DFT results

Formula & Symmetry & Case & Functional & Distance from the O atom to its nearest neighbour, Al (charge +1) [Å] & Displacement of the O atom from the lattice site (charge +1) [Å] & Distance from the O atom to its nearest neighbour, Al (charge -1) [Å] & Displacement of the O atom from the lattice site (charge -1) [Å] \\
\hline
InAl₃As₄ & P4̄3m, no. 215 & O replacing As, atomically ordered alloy & HSE06 & 1.84 & 0.65 & 1.76 & 1.06 \\
InAl3P4 & P-43m & O on P's site, an ordered alloy & HSE06 & 1.85 & 0.56 & 1.76 & 1.02 \\